- YFe4Sn6, (001) film, about 9 Å thick (on the ordered crystal's own axes), with Ge for the outermost Sn: hybrid DFT (HSE06) (remark: doubtful) electron work function 4.7 eV
- Co₂FeB, (010) slab, thickness ≈ 10 Å, Mn substituted for the outermost Co: hybrid DFT (HSE06) (remark: doubtful) electron work function 3.6 eV
- Mo₂WTa, (010) slab, film thickness ~9 Å, plane indexed on the ordered lattice: hybrid DFT (HSE06) electron work function 4.7 eV
- Sc3RhNi2 (P4/mmm), (110) surface, 8.9 Å film: hybrid DFT (HSE06) electron work function 3.7 eV
- Al₂Zn₃Mg₂, (010) slab, film thickness ~10 Å, plane indexed on the ordered lattice, Hg replacing the outermost Mg atoms: DFT (PBEsol) electron work function 4.5 eV
- Zr3PtCu2Al3 (P-62m), (10-10) surface, 5.7 Å film: DFT (PBEsol) electron work function 3.4 eV
- D022 NbAl3 (I4/mmm), (100) surface, 3.8 Å film: vdW-DF-cx electron work function 3.9 eV
- Mo₂WTaC₄ (112̄0) surface (No. 156), film thickness 7.3 Å: vdW-DF-cx electron work function 4.5 eV